Computed values

- ordered Mg0.5Cd0.25Zn0.25Se [P3m1], (11-20)-oriented surface, 10.4 Å thick layer: DFT-HSE06 mean nearest-neighbour distance 2.506 Å, slab thickness d between the centres of the outermost atoms 8.952 Å, smallest interatomic separation 2.389 Å
- Co4PdNi [P-6m2]: PBEsol+SOC density of electronic states g(E) within roughly 0.2 eV on either side of the Fermi level 0.805 states/eV per atom, highest spin magnetic moment among all atomic sites 1.725 Bohr magnetons, maximum absolute m_orb over all atomic sites 0.069 Bohr magnetons
- CaNi4Si6 [I-42m], (0 0 1)-oriented surface, 12.6 Å thick layer: DFT-r2SCAN calculated electronic band gap 0.00 eV
- ordered Ge0.875Si0.125 [P21/m], Sb_Si center, site fraction 1/4: GFN1-xTB (tight binding) calculated gap between the highest occupied and lowest unoccupied levels 0.000 eV
- InAlAs2 [P3m1], (11-20) surface, 16.6 Å film: DFT-HSE06 calculated minimum direct band gap 1.697 eV
- Pd2TeSe2S [P21], (100) surface, 18.3 Å film: DFT-PBEsol WF 4.43 eV
- CaLa2ZrO6 [R-3], (10-10)-oriented surface, 5.2 Å thick layer: DFT-PBEsol E_vac − E_CBM 1.86 eV
- ordered Rb0.8K0.2I [I4/mmm], (1 0 0)-oriented surface, 10.2 Å thick layer: DFT (LDA) calculated electronic band gap 3.17 eV
- ordered Cd0.625Hg0.375Se0.75Te0.25 [P1], Bi_Te center (next to 2 Cd and 2 Hg), site fraction 1/4: DFT-r2SCAN calculated gap between the highest occupied and lowest unoccupied levels 0.000 eV
- FeCoNi3 [I4mm], (1 0 0)-oriented surface, 4.9 Å thick layer: DFT-PBEsol (remark: doubtful: the cells may differ in a second way, such as a distortion that only some of them made, so their differences needn't come from the stated change) surface energy σ 2.82 J/m2
- ZrAuGa [P63mc], (11-20)-oriented surface, 6.5 Å thick layer: DFT-PBEsol WF 4.60 eV
- Sr2ScSbO6 [I4/m], neutral Sb_Sr center, 30-atom cell, chemical potentials of the pure elements: DFT-r2SCAN energy of formation 7.16 eV